Calculations on F substituting for O in Ag2(NO3)Br (Pnma, No. 62) (4c site at fractional coordinates (0.29, 0.25, 0.71), chemical potentials from the compound's predicted decomposition products) with r2SCAN with HSE06 band edges (remark: By its imaginary polar vibration the perfect crystal would distort at 0 K, and these numbers are for the undistorted form) yield a formation energy with Fermi level at valence band top (charge +1) of 1.31 eV, a formation energy with Fermi level at valence band top (charge 0) of 1.55 eV and a formation energy with Fermi level at valence band top (charge -1) of 2.59 eV.

Calculations on Mg substituting for Si in 4H-SiC (2a site, fractional coordinates 0, 0, 0, growth limit where the defect forms most readily) with r2SCAN with HSE06 band edges (remark: further charges may be stable) yield a formation energy with Fermi level at valence band top (charge -1) of 4.92 eV and a formation energy with Fermi level at valence band top (charge -2) of 6.21 eV.

With r2SCAN+rVV10 with HSE06 band edges, we obtain for F substituting for Se in GaSe (C2/m, No. 12) (most favourable growth environment for this defect, position 4i, (x, y, z) = (0.34, 0, 0.94)) (remark: further charges may be stable) a formation energy with Fermi level at valence band top (charge +1) of 0.59 eV, a formation energy with Fermi level at valence band top (charge 0) of 1.85 eV, a formation energy with Fermi level at valence band top (charge -1) of 2.94 eV, a formation energy with Fermi level at valence band top (charge -2) of 5.25 eV and a formation energy with Fermi level at valence band top (charge -3) of 7.35 eV.

Calculations on O substituting for Se in GeAsSe (Pnna, No. 52) (Δμ at the growth limit of lowest defect ΔHf) with r2SCAN+rVV10 with HSE06 band edges (remark: further charges may be stable) yield a formation energy with Fermi level at valence band top (charge 0) of 0.71 eV and a formation energy with Fermi level at valence band top (charge -2) of 5.03 eV.

Calculations on a Si-on-Mg antisite defect in Ba2MgSi2O7 (P-421m, No. 113) (Δμ at the growth limit of lowest defect ΔHf) with r2SCAN with HSE06 band edges (remark: further charges may be stable) yield a formation energy with Fermi level at valence band top (charge +2) of -6.80 eV, a formation energy with Fermi level at valence band top (charge +1) of -1.87 eV and a formation energy with Fermi level at valence band top (charge 0) of 2.62 eV.

With r2SCAN+rVV10 with HSE06 band edges, we obtain for Cd on Hg's site in HgCdS2 (Pmn21) (in the growth that favours it most) a formation energy with Fermi level at valence band top (charge +2) of 0.41 eV and a formation energy with Fermi level at valence band top (charge 0) of -0.09 eV.

Calculations on Al substituting for Mg in MgCd2ZnTe4 (I-4, No. 82) (Δμ at the growth limit of lowest defect ΔHf) with r2SCAN+rVV10 with HSE06 band edges yield a formation energy with Fermi level at valence band top (charge +1) of -1.11 eV, a formation energy with Fermi level at valence band top (charge 0) of 1.01 eV and a formation energy with Fermi level at valence band top (charge -1) of 3.50 eV.

Calculations on a Mg self-interstitial in Mg2ZnS3 (Cc, No. 9) (Δμ at the growth limit of lowest defect ΔHf) with r2SCAN with HSE06 band edges (remark: further charges may be stable) yield a formation energy with Fermi level at valence band top (charge +2) of -2.40 eV, a formation energy with Fermi level at valence band top (charge +1) of 0.69 eV and a formation energy with Fermi level at valence band top (charge 0) of 3.44 eV.